Calculated properties

GGA-PBEsol gives Ag2HgSiS3Se in Cm, No. 8 a hole eff. mass (directional harmonic avg.) of 0.916 m_0, a Hill-averaged shear modulus G_H of 16.67 GPa, a VRH Young's modulus of 45.64 GPa, a Poisson's ratio (Hill) of 0.369 and a longitudinal wave velocity of the polycrystalline aggregate of 3.741 km s⁻¹.

GGA-PBEsol predicts that Ba2Sr2TiGeS8 in Pm, No. 6 (remark: doubtful) has a hole eff. mass (directional harmonic avg.) of 0.785 m_0.